{"formula": "NiMn3O8", "sg": "R-3m", "xc": "r2SCAN+U+rVV10 shifted to the HSE06 gap", "ordinary refractive index at 589 nm": 2.99, "c-axis refractive index at 589 nm": 2.33}
{"formula": "potassium sodium thallium chloride (K3Na2TlCl6)", "sg": "No. 12", "xc": "r2SCAN+rVV10 shifted to the HSE06 gap", "n (λ = 589 nm, E at 32° to a)": 1.69, "refractive index along the b axis at 589 nm": 1.70, "principal refractive index at 589 nm (axis inclined 45° to c)": 1.71}
{"formula": "strontium lanthanum cobalt oxide (SrLa2Co3O9)", "sg": "No. 2", "xc": "r2SCAN+U shifted to the HSE06 gap", "principal refractive index at 589 nm (axis inclined 27° to c)": 3.37, "n (λ = 589 nm, E at 57° to a)": 3.45, "n (λ = 589 nm, E at 40° to a)": 4.02}
{"formula": "Ag2CdSnS4", "sg": "Pc", "xc": "r2SCAN+rVV10 shifted to the HSE06 gap", "refractive index along the b axis at 589 nm": 2.67, "principal refractive index at 589 nm (axis inclined 29° to c)": 2.69, "n (λ = 589 nm, E at 11° to a)": 2.74}
{"formula": "Rb4AgAuAs2", "sg": "C2/m", "xc": "r2SCAN+rVV10 shifted to the HSE06 gap", "refractive index along the b axis at 589 nm": 2.64, "n (λ = 589 nm, E at 32° to a)": 3.28, "principal refractive index at 589 nm (axis inclined 33° to c)": 3.61}
{"formula": "SrBi2Ta2O9", "sg": "I4/mmm", "xc": "r2SCAN shifted to the HSE06 gap", "ordinary refractive index at 589 nm": 2.33, "c-axis refractive index at 589 nm": 2.27, "observed": "SrBi2Ta2O9 (Cmc21): refractive index = 2.25 (film, at 1064 nm)"}
{"formula": "Mn3Si2Te6", "sg": "P-31c", "xc": "r2SCAN+rVV10 shifted to the HSE06 gap", "ordinary refractive index at 589 nm": 4.04, "c-axis refractive index at 589 nm": 3.61}
{"formula": "barium strontium aluminum phosphide (Ba2SrAl2P4)", "sg": "No. 12", "xc": "r2SCAN+rVV10 shifted to the HSE06 gap", "refractive index along the b axis at 589 nm": 3.11, "n (λ = 589 nm, E at 30° to a)": 3.18, "principal refractive index at 589 nm (axis inclined 51° to c)": 3.41}